Simulation summary

Task: estimate the PBEsol (partly with r2SCAN force constants) + T-matrix and Boltzmann transport result for Co on Si's site in diamond cubic Si [Fd-3m] (neutral, 1 unpaired electron, 1e20 defects/cm³) (remark: the same calculation in r2SCAN missed its lab check; leaves out scattering by the defect's spin or reorientation; rough, as its electronic state depends on the k-points).
Answer: mean phonon-defect scattering rate from the force-constant change alone (1 THz) 7.5 ns⁻¹, mean phonon-defect scattering rate from the force-constant change alone (1.5 THz) 190 ns⁻¹, mean phonon-defect scattering rate from the force-constant change alone (2 THz) 420 ns⁻¹, mean phonon-defect scattering rate from the force-constant change alone (3 THz) 72 ns⁻¹, mean phonon-defect scattering rate from the force-constant change alone (4 THz) 100 ns⁻¹ and mean phonon-defect scattering rate from the force-constant change alone (6 THz) 100 ns⁻¹

Task: estimate the PBEsol (partly with r2SCAN force constants) + T-matrix and Boltzmann transport result for Sb on the As site in zinc-blende GaAs [F-43m, no. 216] (neutral defects at 1e20 cm⁻³) (remark: the same calculation in r2SCAN missed its lab check).
Answer: mean phonon-defect scattering rate from the force-constant change alone (0.5 THz) 0.0019 ns⁻¹, mean phonon-defect scattering rate from the force-constant change alone (1 THz) 0.045 ns⁻¹, mean phonon-defect scattering rate from the force-constant change alone (1.5 THz) 0.73 ns⁻¹, mean phonon-defect scattering rate from the force-constant change alone (2 THz) 11 ns⁻¹, mean phonon-defect scattering rate from the force-constant change alone (3 THz) 9.5 ns⁻¹ and mean phonon-defect scattering rate from the force-constant change alone (4 THz) 0.43 ns⁻¹

Q: What does PBEsol (partly with r2SCAN force constants) + T-matrix and Boltzmann transport give for Co on the B site in zinc-blende BN (charge state -1, 3 unpaired electrons, free-carrier scattering neglected, defect concentration 1 × 10²⁰ cm⁻³) (remark: the same calculation in r2SCAN missed its lab check on dopants that give free carriers; the defect's scattering is probably a little low; leaves out scattering by the defect's spin or reorientation)?
A: The mean phonon-defect scattering rate from the force-constant change alone (3 THz) is 0.088 ns⁻¹, the mean phonon-defect scattering rate from the force-constant change alone (4 THz) is 0.29 ns⁻¹, the mean phonon-defect scattering rate from the force-constant change alone (6 THz) is 1.8 ns⁻¹, the mean phonon-defect scattering rate from the force-constant change alone (8 THz) is 8.0 ns⁻¹, the mean phonon-defect scattering rate from the force-constant change alone (12 THz) is 150 ns⁻¹ and the mean phonon-defect scattering rate from the force-constant change alone (16 THz) is 130 ns⁻¹.

Task: estimate the r2SCAN + T-matrix and Boltzmann transport result for B in an interstitial position in cubic AlAs (net charge +1 per defect, number density 1 x 10^20/cm^3, scattering by free charge carriers excluded) (remark: this method missed its lab check on dopants that give free carriers; the defect's scattering is probably a little low).
Answer: mean phonon-defect scattering rate from the force-constant change alone (0.5 THz) 0.063 ns⁻¹, mean phonon-defect scattering rate from the force-constant change alone (1 THz) 1.6 ns⁻¹, mean phonon-defect scattering rate from the force-constant change alone (1.5 THz) 25 ns⁻¹, mean phonon-defect scattering rate from the force-constant change alone (2 THz) 160 ns⁻¹, mean phonon-defect scattering rate from the force-constant change alone (3 THz) 67 ns⁻¹ and mean phonon-defect scattering rate from the force-constant change alone (4 THz) 57 ns⁻¹